Y7AlTcSi7O28 (P1)
functional: HSE06
calculated band gap: 3.67 eV

monoclinic AcSiSe3 (P21/c)
functional: HSE06
calculated band gap: 3.21 eV